DFT results

Calculations on hexagonal La2O3 [P-3m1] (-1.6% biaxial strain in the (0001) plane) with DFT (PBEsol) yield a strain perpendicular to the (0001) plane of 2.061 %.
With DFT (r2SCAN), we obtain for hexagonal Au2AgSn [P-6m2] (biaxially strained by +1.6% in the (0001) plane) a strain perpendicular to the (0001) plane of -1.989 %.
With PBE+D3(BJ), we obtain for trigonal TaMoS2Te2 [P3m1] (biaxially strained by +0.8% in the (0001) plane) a strain perpendicular to the (0001) plane of -0.262 %.
Calculations on hexagonal ReRu9 [P-6m2] (biaxially strained by +1% in the (0001) plane) with DFT (LDA) yield a strain perpendicular to the (0001) plane of -0.524 %.
With rev-vdW-DF2, we obtain for rhombohedral In4C2Sn [R3m] (biaxially strained by +4.5% in the (0001) plane) a strain perpendicular to the (0001) plane of -2.604 %.
Calculations on hexagonal Zr3Al3C5 [P63/mmc] (biaxially strained by +2% in the (0001) plane) with DFT (r2SCAN) yield a strain perpendicular to the (0001) plane of -0.972 %.
Calculations on trigonal Ag5CuSn6 [P-3m1] (biaxially strained by -1% in the (0001) plane) with DFT (LDA) yield a strain perpendicular to the (0001) plane of 0.714 %.
Calculations on rhombohedral CdZnAsI [R3m] (biaxially strained by -1% in the (0001) plane) with DFT (PBEsol) yield a strain perpendicular to the (0001) plane of 0.733 %.
With PBE+D3(BJ), we obtain for HfZrNbS6 [P3m1] (-2.4% biaxial strain in the (0001) plane) a strain perpendicular to the (0001) plane of 0.722 %.
With rev-vdW-DF2, we obtain for rhombohedral Ge3Ga2Te6 [R3m] (biaxially strained by +1% in the (0001) plane) a strain perpendicular to the (0001) plane of -1.220 %.
With DFT (PBEsol), we obtain for hexagonal Ti3Co3Ge2Si [P-62m] (biaxially strained by -3% in the (0001) plane) a strain perpendicular to the (0001) plane of 3.033 %.
With PBE+D3(BJ), we obtain for trigonal TaSnS2Se2 [P3m1] (biaxially strained by -2.4% in the (0001) plane) a strain perpendicular to the (0001) plane of 1.334 %.
With DFT (r2SCAN), we obtain for trigonal GaBN2 [P3m1] (biaxially strained by -0.8% in the (0001) plane) a strain perpendicular to the (0001) plane of 0.240 %.
Calculations on rhombohedral ordered Ga0.6Al0.4Sb [R3m] (biaxially strained by +1.5% in the (0001) plane) with DFT (PBE) yield a strain perpendicular to the (0001) plane of -0.688 %.
With DFT (PBEsol), we obtain for trigonal TaNbCN [P3m1] (biaxially strained by -1.2% in the (0001) plane) a strain perpendicular to the (0001) plane of 0.686 %.
With DFT (PBE), we obtain for trigonal ordered Cd0.5Zn0.5Te [P3m1] (biaxially strained by -0.75% in the (0001) plane) a strain perpendicular to the (0001) plane of 0.458 %.
With PBE+D3(BJ), we obtain for trigonal ordered W0.5Mo0.5S1.5Te0.5 [P3m1] (biaxially strained by -0.8% in the (0001) plane) a strain perpendicular to the (0001) plane of 0.291 %.
Calculations on trigonal ordered Na0.75Li0.25S [P3m1] (biaxially strained by +1% in the (0001) plane) with DFT (PBEsol) yield a strain perpendicular to the (0001) plane of -0.390 %.
With DFT (PBE), we obtain for NiAs-type MnSe [P63/mmc] (+1% biaxial strain in the (0001) plane) a strain perpendicular to the (0001) plane of -0.724 %.
Calculations on hexagonal ordered Mg0.5Zn0.5 [P63/mmc] (biaxially strained by -2% in the (0001) plane) with DFT (PBEsol) yield a strain perpendicular to the (0001) plane of 1.981 %.
Calculations on trigonal In2GaAs3 [P3m1] (biaxially strained by +3% in the (0001) plane) with DFT (PBEsol) yield a strain perpendicular to the (0001) plane of -1.722 %.
Calculations on rhombohedral ordered AlAs0.5Sb0.5 [R3m] (biaxially strained by +0.8% in the (0001) plane) with DFT (PBE) yield a strain perpendicular to the (0001) plane of -0.393 %.
With DFT (PBEsol), we obtain for ScInGa2O6 [R3] (+0.75% biaxial strain in the (0001) plane) a strain perpendicular to the (0001) plane of -0.654 %.
With DFT (PBEsol), we obtain for trigonal Sn2SiGe3 [P3m1] (biaxially strained by +2% in the (0001) plane) a strain perpendicular to the (0001) plane of -0.910 %.